formula  theory  remark  result
Ni on Mo's site in free-standing monolayer 2H-MoTe2  r2SCAN+rVV10  -  most stable charge with Fermi level in mid gap 0.00 e
substitutional defect Br_Se in an unsupported 2H-WSe2 sheet one monolayer thick  rev-vdW-DF2  -  most stable charge with Fermi level in mid gap 1 e
Co_W–V_S complex in free-standing monolayer 2H-WS2  dielectric-dependent range-separated hybrid r2SCAN  -  most stable charge with Fermi level in mid gap 0.00 e; highest stable charge 1 e; lowest stable charge -1 e
substitutional defect I_S in an unsupported 2H-MoS2 sheet one monolayer thick  rev-vdW-DF2  a further charge may be stable  most stable charge with Fermi level in mid gap 1 e
(CH)_Se in free-standing monolayer 2H-MoSe2  HSE06  -  most stable charge with Fermi level in mid gap -1 e; highest stable charge 0.00 e; lowest stable charge -1 e
As-for-N substitution in a suspended h-BN monolayer  r2SCAN+rVV10  -  most stable charge with Fermi level in mid gap 0.00 e
F substituting for Se in free-standing monolayer 1T-PtSe2  dielectric-dependent range-separated hybrid r2SCAN  -  most stable charge with Fermi level in mid gap 0.00 e; highest stable charge 1 e; lowest stable charge -1 e